Simulation summary

Calculations on kalininite (zinc thiochromite) (uniaxially strained by -1.5% along [001], zero transverse strain) with DFT-r2SCAN yield a largest local spin magnetic moment μ$_{spin}$ of 2.750 Bohr magnetons.

Calculations on ordered CuIn$_{0.5}$Al$_{0.5}$O$_{2}$ (space group P$\bar{3}$m1) (+2% biaxial strain parallel to (10$\bar{1}$0)) with DFT-PBEsol (remark: without LO-TO splitting) yield a highest Γ-point phonon frequency of 704 cm^-1.

Calculations on ordered Sn$_{0.5}$Ge$_{0.5}$Se$_{0.75}$Te$_{0.25}$ (space group Pm) (uniaxial [010] strain of -0.8%) with rev-vdW-DF2 yield a strain energy per atom of 0.321 meV/atom and a uniaxial stress (tension positive) of -0.407 GPa.

Calculations on Zn$_{2}$Ge (space group Fd$\bar{3}$m) with DFT-r2SCAN (remark: doubtful: it includes the strain energy of another functional's geometry) yield an E$_{form}$ of 0.29 eV per atom.

Calculations on ordered Sr$_{0.5}$Ca$_{0.5}$CO$_{3}$ (space group Pmc2$_{1}$) (+2.25% biaxial strain parallel to (001)) with DFT-r2SCAN (remark: doubtful) yield a hole effective mass (harmonic mean over directions) of 3.737 m0.

With r2SCAN+rVV10, we obtain for GaBAsP (space group R3m) (uniaxial [1$\bar{1}$00] strain of +1.5%) a calculated lowest direct band-gap energy E$_{dir}$ of 1.301 eV.

Calculations on an isolated sheet of Nb$_{2}$CS$_{2}$ (+2% uniaxial strain along the shortest lattice vector) with DFT-PBE yield a workfunction of 5.58 eV.

Calculations on Ti3IrSi4 (space group Pm) with MACE-MPA-0 (machine-learned potential) yield a Hill shear modulus of 61.50 GPa, an isotropic Young's modulus in the Voigt–Reuss–Hill (VRH) scheme of 161.3 GPa, a Poisson's ratio (Voigt–Reuss–Hill average) of 0.311, a longitudinal sound velocity v$_{l}$ (polycrystalline) of 5.869 km/s, a transverse elastic wave velocity in the polycrystal of 3.072 km/s and an elastic Debye temperature θ$_{D}$ of 421.7 K.

Calculations on ordered W$_{0.75}$Mo$_{0.25}$Se$_{1.5}$Te$_{0.5}$ (space group P$\bar{6}$m2) with rev-vdW-DF2 (remark: doubtful: the gap is so narrow that the bands may be inverted) yield an electron effective mass m* of 0.76 m0.

With DFT-PBEsol, we obtain for ZrGe$_{2}$SiO$_{8}$ (space group Cmmm) (+1.6% biaxial strain parallel to (001)) an atomic volume of 10.1 A^3/atom.

Calculations on ordered Hg$_{0.5}$Zn$_{0.5}$S (space group P6$_{3}$mc) (cell parameters taken from HgZnSe$_{2}$) with DFT-PBEsol yield a bulk modulus of 32 GPa.

With DFT-PBEsol, we obtain for CsAg$_{2}$In$_{2}$As$_{3}$ (space group P$\bar{4}$m2) (-0.75% biaxial strain parallel to (001)) (remark: without LO-TO splitting) a highest Γ-point phonon frequency of 189 cm^-1.

With DFT-PBE, we obtain for ordered Sr$_{0.5}$Ca$_{0.5}$FeO$_{3}$ (space group P4/mmm) a unit cell dimension a of 3.820 Å, a lattice parameter c of 7.626 Å, a density of 5.005 g cm⁻³, an avg. NN distance r$_{NN}$ of 2.058 Å, a shortest center-to-vertex distance in the Ca coordination polyhedron of 2.661 Å and a longest Ca–neighbour distance in the first coordination sphere of 2.701 Å.

Calculations on tantalum monocarbide (space group P6$_{3}$/mmc) with r2SCAN+rVV10 (remark: doubtful) yield a mean carrier speed at the Fermi energy of 6.232 10⁵ m/s.

With HSE03, we obtain for a sheet of SnSSe a calculated lowest direct band-gap energy E$_{dir}$ of 1.986 eV.

With WC, we obtain for TiCo (space group Pm$\bar{3}$m) a total magnetic moment per atom of 0.34 μB per atom.